* Ti2CoGa3 (P4/mmm): r2SCAN magnetic moment per atom 0.12 Bohr magnetons per atom
* CoCu2 (C2/m), on the lattice of IrCu2: r2SCAN magnetic moment per atom 0.64 Bohr magnetons per atom